Calculated properties

When Cr3Si-type Mo3Sn is calculated with r²SCAN, the cell parameter a is 5.098 angstrom, the mass density is 10.19 g/cm³, the average nearest-neighbor distance is 2.624 angstrom and the average bond length from Sn to its 12 closest atoms is 2.850 angstrom. In the lab, it shows a = 5.09 Å (A15).

When the (100) surface of ScCuSSe (C2/m, no. 12) (6.2 Å thick) is calculated with r2SCAN+D3(BJ), the EA is 3.94 eV.

When the (10-10) surface of Y2NO (R-3m, no. 166) (9.8 Å thick) is calculated with r2SCAN+D3(BJ), the work function Φ is 3.37 eV.

We ran HSE06 on SrAgO2 (P4/mmm, no. 123) and found that its calculated band-gap energy is 0.00 eV.